DFT results

Formula, Symmetry, observed, Theory, Formation energy per atom [eV per atom]
AlN (aluminum nitride), "Fm-3m, No. 225", "AlN (hexagonal, P63mc): formation enthalpy = -318.6 kJ/mol", DFT-r2SCAN, -1.46
SrSnSiO5, C2/c, -, DFT-r2SCAN, -2.74
K3NaP2O6F2, P-3m1, -, DFT-r2SCAN, -2.61
Ba3Cr2MoO9, P63/mmc, -, r2SCAN+U, -2.74
Ba3AlAs3, "Cmce, No. 64", -, r2SCAN+rVV10, -1.29
Gd5Y3O12, "I2_12_12_1, No. 24", -, DFT-r2SCAN, -3.78
BaZn, "Pm-3m, No. 221", -, DFT-r2SCAN, -0.16
Cu2ZnGeSe2S2, "Pmn2_1, No. 31", -, DFT-r2SCAN, -0.50
double perovskite Ba2SmSbO6, -, -, DFT-r2SCAN, -2.90
LiTiSi2O6 pyroxene, -, -, r2SCAN+U, -3.06
YMgCuP2, "P3m1, No. 156", -, DFT-r2SCAN, -1.06
Ba3Ta2O8, "R-3m, No. 166", -, DFT-r2SCAN, -3.23
AgMgF3, "R-3c, No. 167", -, DFT-r2SCAN, -2.77
Bi2SeS2, R-3m, -, r2SCAN+rVV10, -0.41
Y4C3, "I-43d, No. 220", -, DFT-r2SCAN, -0.39
Co(VO)2(PO4)2, "P2_1/c, No. 14", -, r2SCAN+U, -2.38
ordered Rb0.5Li0.5F, "C2/c, No. 15", -, DFT-r2SCAN, -3.02
Mo8P5, "Pm, No. 6", -, DFT-r2SCAN, -0.52
InSb2S4Cl, "C2/m, No. 12", -, r2SCAN+rVV10, -0.62
BaSr(SO4)2, P-3m1, -, DFT-r2SCAN, -2.38
ordered Sr0.5Ca0.5SnO3, "Pmn2_1, No. 31", -, DFT-r2SCAN, -2.48
AuSbTe, C2/c, -, r2SCAN+rVV10, -0.12
Sm(OH)2Cl, "Pnma, No. 62", -, DFT-r2SCAN, -2.30
BaV8O16, "P-1, No. 2", -, r2SCAN+U, -2.60